Calculations on V_S^0 (site 1 of 3) in W3TaS3Se5 (No. 6) (24 atoms per supercell) with r²SCAN+rVV10 yield a near-Fermi-level density of states (DOS, window half-width ≈ 0.4 eV) of 0.180 states/eV per atom.
With r2SCAN, we obtain for cesium potassium gallium hydride (CsK11Ga12H12) (No. 12) (intermediate pair configuration) a d_min(Cs–Cs) of 4.467 Å.
Calculations on cadmium tin selenide (Cd2SnSe4) (No. 82) with DD-RSH-CAM yield a calculated max. energy gap near EF of 2.056 eV and a calculated electronic gap between occupied and empty levels of 2.056 eV.
Calculations on Ni substituting for Al in chalcopyrite CuAlS2 (I-42d) (1 in 8) with PBEsol+U yield a calculated max. energy gap near EF of 1.632 eV and a calculated electronic gap between occupied and empty levels of 0.056 eV. As measured, undoped CuAlS2 (chalcopyrite, I-42d) has a band gap of 3.49 eV (direct).
Calculations on YPdNiIn intermetallic (No. 216) with r²SCAN+rVV10 yield a near-Fermi-level density of states (DOS, window half-width ≈ 0.2 eV) of 0.560 states/eV per atom and a mean magnitude of the group velocity on the Fermi surface of 5.836 10⁵ m/s.
With PET-MAD-S 1.6 (machine-learned potential), we obtain for platinum aluminum germanide (PtAl4Ge) (No. 123) a bulk modulus of 97 GPa.
With HSE06, we obtain for S_Se in NiAg2Ba2O2Se2 (No. 139) (1 out of 8) a near-Fermi-level density of states (DOS, window half-width ≈ 0.4 eV) of 0.001 states/eV per atom and a max. atomic spin moment ms of 1.736 μB.
With r2SCAN, we obtain for the (100) face of rutile RuO2 (11.2 Å thin film) a near-Fermi-level density of states (DOS, window half-width ≈ 0.2 eV) of 0.541 states/eV per atom.
Calculations on CaPb intermetallic (No. 123) with HSE06 yield a calculated E_gap of 0.00 eV.
With optB88-vdW, we obtain for Hf2VTa2C5 (Cm) a near-Fermi-level density of states (DOS, window half-width ≈ 0.4 eV) of 0.327 states/eV per atom.
With PBEsol, we obtain for Co_Ni (site 3 of 3) in barium nickel oxide (Ba6Ni5O15) (No. 155) (1 out of 5) (remark: doubtful: the cell isn't fully relaxed) a total magnetization of the cell of 3 μB and a max. atomic spin moment ms of 1.640 μB.
With WC, we obtain for the (001) face of indium phosphide (InP) (No. 136) (18.7 Å thin film) a calculated E_gap of 0.68 eV. Experiment gives InP (phase not stated) a band gap of 1.35 eV (p-type layer).
With rigid-ion Morse (force field), we obtain for the (100) face of Ni2Ge3O8 (No. 12) (14.1 Å thin film) a surface energy σ of 0.93 J/m^2.
Calculations on S_B in CrB-type NiB (1 out of 12) with r²SCAN+rVV10 yield a ΔE_sub of 2.88 eV.
With mBEEF, we obtain for Mo2CrRuN4 (P-3m1) a near-Fermi-level density of states (DOS, window half-width ≈ 0.4 eV) of 0.660 states/eV per atom.
With rVV10, we obtain for PdV2S2Se4 (C2/m) a calculated E_gap of 0.00 eV.
Calculations on cerium iron aluminum sulfide (Ce3FeAlS7) (No. 173) with LDA yield a near-Fermi-level density of states (DOS, window half-width ≈ 0.4 eV) of 2.349 states/eV per atom, a spin polarization near the Fermi level of 50.26 % and a max. atomic spin moment ms of 1.871 μB.
With r2SCAN, we obtain for Ta3NbSe8 (P-3m1) (remark: doubtful: it includes the strain energy of another functional's geometry) a mixing energy relative to TaSe2 and NbSe2 in the P-3m1 structure of -2.280 meV atom⁻¹.
Calculations on the (101) face of copper zirconium fluoride (Cu2ZrF8) (No. 97) (14.1 Å thin film) with SevenNet-l3i5 (machine-learned potential) yield a surface energy σ of 0.39 J/m^2.
Calculations on Au3Zn13 intermetallic (No. 38) with LDA yield a near-Fermi-level density of states (DOS, window half-width ≈ 0.4 eV) of 0.304 states/eV per atom.
With r²SCAN+rVV10, we obtain for the (11-20) face of Y2CS (No. 194) (7.3 Å thin film) an E_vac − E_CBM of 2.21 eV.
Calculations on the (100) surface of Hf2TaNbO8 (Cmm2) (10.2 Å film) with HSE12s (remark: doubtful: a label or description may not fit the structure that was computed) yield a WF of 4.00 eV.
With MACE-MPA-0 (machine-learned potential), we obtain for Sn2Ca2Ba2As3P (No. 8) a GH of 16.82 GPa, a Young's modulus (Voigt–Reuss–Hill average) of 43.49 GPa, a highest zone-center phonon frequency of the computed cell of 221.5 cm-1, a mixing energy relative to BaCaSnAs2 and BaCaSnP2 in the Cmc21 structure of 6.529 meV atom⁻¹, a ν_VRH of 0.293 and an isotropic aggregate VP of 3.523 km/s.
Calculations on CsTeSe3 (No. 14) with HISS yield a calculated E_gap of 1.79 eV.